cotunnite-type strontium hydride in Pnma | GGA-PBEsol | calculated smallest direct gap: 3.670 eV
O4 Sn3 Zn1 in P4mm, lattice fixed to that of CdSn3O4 | DFT-LDA | calculated smallest direct gap: 1.662 eV
B2 N1 P1 in P3m1 | GGA-PBE | calculated smallest direct gap: 0.959 eV
Al2 La1 O6 Y1 in I-42m, under biaxial strain of +1.6% in the (001) plane | GGA-PBEsol | calculated smallest direct gap: 3.741 eV